Computed values

Hf2PdZnGe2 (Pmc21), Al substituting for Zn, 1 in 4 | r²SCAN | unit cell dimension a: 3.865 Å | b lattice parameter: 7.896 Å | lattice parameter c: 6.606 Å | average distance from the impurity site to the 4 nearest atoms: 2.584 Å | ΔV_atom/V_atom: 0.380 %
diniobium pentoxide (P-1, no. 2), Ru on the Nb site, 1 in every 8 substituted | DFT-LDA (remark: doubtful: the moment doesn't fit the electron count, so bands are partly filled on this k-mesh) | net spin magnetic moment per cell: 2.277 μ_B | largest local magnetic moment (spin contribution): 1.227 μ_B